{"formula": "Br-modified (100) Si (2×1 reconstruction, starting termination of one H per dimer atom, 5.1 Br-for-H substitutions per nm²)", "case": "recoil ejection of Br from the surface, 1.18 nm² slab at 0 K, outermost Br launched along the outward normal, 1 bond to substrate Si", "xc": "r2SCAN+rVV10 on r2SCAN geometries", "remark": "the same calculation in r2SCAN missed its lab check on differences between elements' cohesive energies", "frozen-geometry removal energy E_rem of neutral Br [eV]": 3.73}